Calculated properties

Formula, Case, Functional, Remark, Result
Si(111):H with one H per top Si, "etch step (*Si)SiF3 + HF(g) + HF(g) → *SiH + HF(g) + SiF4(g) (HF breaking the last Si-Si back bond, with a second HF as the proton's relay; once the site has reacted with 2 HF), periodic surface cell, 1.15 nm² in area", HSE06-D3(BJ)//r2SCAN+rVV10, not checked against measurements, "E_coads of both molecules before reaction (negative if bound) -0.60 eV; net reaction energy including product desorption, relative to the separated reactants -1.55 eV; ΔE_rxn (separated reactants → adsorbed products, before desorption) -2.04 eV; total desorption energy of both volatile products 0.49 eV"
α-cristobalite SiO2(101) with 4.9 Cl per nm², "etch step (*O)3SiCl + HF(g) + NH3(g) → (*O)3SiF + HCl(g) + NH3(g) (HF replacing Cl, with NH3 as the proton's relay), 1.63 nm² cell", HSE06-D3(BJ)//r2SCAN+rVV10 with a CCSD(T) cluster correction, not checked against measurements, "E_coads (both molecules before reaction, negative when bound) -0.82 eV; energy of the separated products relative to the separated reactants -0.53 eV"